According to HSE06, a (001)-oriented surface of Li4SeO5 (C2/c, No. 15) (11.6 Å thin film) has a surface energy of 0.61 J/m².
At the MS1 level, a (110)-oriented surface of MgSc2Fe (P4/mmm, No. 123) (8.8 Å thin film) (remark: doubtful: it includes the strain energy of another functional's geometry) shows a surface energy of 1.63 J/m².